First-principles data

According to transition-state theory on HSE06-D3(BJ)//r2SCAN+rVV10, the reaction O-H* + HfCpCl3 → O-HfCl3* + CpH (HfCpCl3 = trichloro(cyclopentadienyl)hafnium) at a full inhibitor layer of (dimethylamino)trimethylsilane (bound by SiMe3(NMe2) + H* → SiC3H9* + C2H7N; 2.8 per nm²), less one molecule per cell, on a-SiO$_2$ with an OH site density of 4.1 sites/nm² (1.45 nm² supercell, gas pressure 10 Pa) (remark: not checked against measurements; one patch of a glass that a learned potential made; the slab has a lower form; with estimated vibrations) has a log10 of the rate constant of the reaction from the adsorbed state in s⁻¹ (250 °C) of -3.1.
At the transition-state theory on ωB97M-V//r2SCAN+rVV10 level, the reaction [C5HF6O2]* + Ru(tmm)(CO)3 → [C5HF6O2]Ru(tmm)(CO)2* + CO (Ru(tmm)(CO)3 = tricarbonyl(trimethylenemethane)ruthenium) at a full inhibitor layer of hexafluoroacetylacetone (enol) (bound by Hhfac + NH2* → C5HO2F6* + NH3; 1.7 per nm²), less one molecule per cell, on a-Si$_3$N$_4$ slab terminated by NH$_2$ (4.3 nm⁻²) and NH (4.3 nm⁻²) (1.16 nm² supercell, gas pressure 10 Pa) (remark: not checked against measurements; its edge-sharing tetrahedra may be unusually reactive; one patch of a glass that a learned potential made; the slab has a lower form; with estimated vibrations) shows a log10 of the rate constant of the reaction from the adsorbed state in s⁻¹ (250 °C) of -4.6.